DFT results

With optB86b-vdW, we obtain for Rb₆O in C2/m an energy of formation of -0.46 eV per atom. With r²SCAN, we obtain for TiCrOs6B16 in P-6m2 an energy of formation of -0.34 eV per atom. With PBEsol, we obtain for Sc₂Al₅Si in P4/mmm an energy of formation of -0.45 eV per atom. With r2SCAN+rVV10, we obtain for Cs2BeGeTe4 in Fddd an energy of formation of -0.69 eV per atom.